Computed values

Task: estimate the r²SCAN+rVV10 result for strontium rhodium phosphide (Sr2Rh7P6) (P-42_1m, #113).
Answer: energy of formation -1.00 eV/atom

Q: What does DFT-r2SCAN give for hafnium titanium nitride (HfTi5N5) (Cm, #8)?
A: The energy of formation is -1.82 eV/atom.